Compound; System; Theory; Remark; Result
plasma-free, thermal ALD of TiSi2 on the Si-terminated (111) face of its C54 polymorph, dosing TiF4 before SiH2I2; doses: 10 Pa for 2 s then 100 Pa for 10 s, with 5 s purges; a mean-field microkinetic model on r2SCAN+rVV10//rev-vdW-DF2 (worse than guessing on published processes); "this model missed its lab check; some by-products' volatility is assumed; saturation is unsure, as dense layers rebuild the surface; self-limited growth"; "net Si growth per cycle (200 °C) 1.1 atoms/nm²; net Ti growth per cycle (200 °C) 0.56 atoms/nm²; net Si growth per cycle (300 °C) 1.8 atoms/nm²; net Ti growth per cycle (300 °C) 0.88 atoms/nm²"
thermal ALD of WSi2 on Si-terminated tetragonal WSi2(112) using WCl6, SiH4 and H2 in sequence; doses: 10 Pa for 2 s then 100 Pa for 10 s then 100 Pa for 10 s, with 5 s purges; a mean-field microkinetic model on rev-vdW-DF2 (worse than guessing on published processes); "this model missed its lab check; some by-products' volatility is assumed; whether it grows is reversed if a metal atom can join or leave the film with one halogen; saturation is unsure, as dense layers rebuild the surface; no growth of WSi2, with solid WCl4 favoured; that may be false, as this functional puts deposition too far uphill; not yet steady"; "net Si growth per cycle (100 °C) 0.00 atoms/nm²; net W growth per cycle (100 °C) 0.00 atoms/nm²"
Ta(CH3O)5/Si2Cl6/H2 thermal ALD of TaSi2 (dosed in that order) on Si-terminated TaSi2(10-12); doses: 10 Pa for 2 s then 100 Pa for 10 s then 100 Pa for 10 s, with 5 s purges; a mean-field microkinetic model on r2SCAN+rVV10//rev-vdW-DF2 (worse than guessing on published processes); "this model missed its lab check; growth from the precursor alone may be false; the model has no sink for the precursor's carbon, so any that stays limits growth; saturation is unsure, as dense layers rebuild the surface; no growth of TaSi2, with solid SiO2 favoured; that may be false, as this functional puts deposition too far uphill; not yet steady"; "net Si growth per cycle (400 °C) 0.026 atoms/nm²; net Ta growth per cycle (400 °C) 0.013 atoms/nm²"